{"compound": "Eu3Ge2As4", "space_group": "No. 14", "method": "r2SCAN+rVV10", "magnetisation [T]": 1.07, "spin polarisation at Fermi level [%]": 76}
{"compound": "CsBeScTe3", "space_group": "Cmcm", "method": "HSE", "calculated band gap [eV]": 1.63}
{"compound": "CuCsH2", "space_group": "No. 166", "method": "r²SCAN", "distance to the next valence band [eV]": 0.12}
{"compound": "Pd2RhSb6", "space_group": "No. 162", "method": "r²SCAN", "field gradient Vzz (Rh) [×10²¹ V/m²]": -5.88, "field gradient's asymmetry (Rh)": 0.00, "field gradient Vzz (Pd) [×10²¹ V/m²]": 1.44, "field gradient's asymmetry (Pd)": 0.00, "quadrupole coupling size (Pd) [MHz]": 22.9, "highest NQR line (Pd) [MHz]": 6.87}
{"compound": "NpLiK2Se4", "space_group": "No. 10", "method": "r2SCAN+rVV10", "mean Bader basin volume (K) [Å³]": 21.3, "mean Bader basin volume (Li) [Å³]": 4.1, "mean Bader basin volume (Np) [Å³]": 19.8, "mean Bader basin volume (Se) [Å³]": 38.2}
{"compound": "Zn3CaO4", "space_group": "No. 38", "method": "r²SCAN", "mean Bader charge (Ca) [e]": 1.55, "mean Bader charge (Zn) [e]": 1.25, "mean Bader charge (O) [e]": -1.32}
{"compound": "Ba10Ag4Au", "space_group": "R-3m", "method": "r²SCAN", "net spin moment (with spin-orbit coupling) [μB per formula unit]": 1.85}
{"compound": "NaInSe2O8", "space_group": "No. 12", "method": "r2SCAN shifted to the HSE06 gap", "refractive index at 589 nm (at 14° from a)": 1.71, "refractive index at 589 nm (along b)": 1.72, "refractive index at 589 nm (at 13° from c)": 1.76}
{"compound": "ZnTi", "space_group": "No. 51", "method": "r²SCAN", "colour CIELAB (L*)": 80, "colour CIELAB (a*)": -2, "colour CIELAB (b*)": 2, "colour CIELAB (C*)": 3}
{"compound": "GaPd4Ba2Sb3", "space_group": "No. 115", "method": "r²SCAN", "field gradient Vzz (Ba) [×10²¹ V/m²]": 1.26, "field gradient's asymmetry (Ba)": 0.30, "quadrupole coupling size (Ba) [MHz]": 7.20, "highest NQR line (Ba) [MHz]": 3.65, "field gradient Vzz (Ga) [×10²¹ V/m²]": -2.21, "field gradient's asymmetry (Ga)": 0.00}
{"compound": "Sn2LaSb2", "space_group": "No. 63", "method": "r2SCAN+rVV10", "width of hyperbolic range [eV]": 0.26, "mean interband ε2 from 800 to 2500 nm": 43}
{"compound": "AlRuVTi", "space_group": "No. 216", "method": "r²SCAN", "electrons per atom (filled shells, Al 3p)": 2.5, "band centre from the Fermi level (filled shells, Al 3p) [eV]": -2.53}
{"compound": "Sc8CTe3S3", "space_group": "No. 166", "method": "r²SCAN", "states at Fermi level with spin-orbit coupling [per eV per atom]": 0.47}
{"compound": "Ho2Ru2O7", "space_group": "Fd-3m", "method": "r2SCAN shifted to the HSE06 gap", "remark": "4f levels left out", "refractive index at long wavelengths": 2.57, "electronic permittivity": 6.60, "refractive index at 589 nm": 2.88, "onset of direct absorption at 1 per μm [eV]": 1.86, "calculated onset above band gap [eV]": 0.29, "onset of direct absorption at 10 per μm [eV]": 2.04}
{"compound": "Ru4FeTa3", "space_group": "No. 47", "method": "r²SCAN", "plasma frequency [eV]": 2.81, "rms Fermi velocity [×10⁵ m/s]": 3.20, "resistivity times mean free path [×10⁻¹⁶ Ω m²]": 21.1, "lowest plasma frequency [eV]": 1.82, "highest plasma frequency [eV]": 3.89, "resistivity times mean free path along best axis [×10⁻¹⁶ Ω m²]": 11.2}
{"compound": "Ca2AgWO6", "space_group": "P21/c", "method": "r²SCAN", "nearest neighbours (W–O) [Å]": 1.91, "nearest neighbours (Ag–O) [Å]": 2.12, "nearest neighbours (Ca–O) [Å]": 2.32}